DFT results

According to r²SCAN+rVV10, a 2-atom Rh cluster on Ru(0001), with a quarter layer of O in hcp hollows (2×2) (remark: the slab's magnetism may be an artefact; this method missed its lab check; reactions weren't searched for, so a lower one may exist) has a ΔE (surface-bond-breaking vs lowest-energy intact configuration) of 0.26 eV.
According to r²SCAN+rVV10, Ti_6 on clean TiC(100) (remark: this method missed its lab check; reactions weren't searched for, so a lower one may exist) has a ΔE (surface-bond-breaking vs lowest-energy intact configuration) of -0.31 eV.
According to GGA-PBEsol, a 3-atom W cluster on θ-TaN(0001) with a full layer of NH in the sites of the next N (remark: an idealized termination; the same calculation in r2SCAN+rVV10 missed its lab check; reactions weren't searched for, so a lower one may exist) has a ΔE (surface-bond-breaking vs lowest-energy intact configuration) of -1.46 eV.
At the r²SCAN+rVV10 level, a cluster of 2 Fe atoms on a MoS₂ monolayer (remark: this method missed its lab check; reactions weren't searched for, so a lower one may exist) shows a ΔE (surface-bond-breaking vs lowest-energy intact configuration) of -1.33 eV.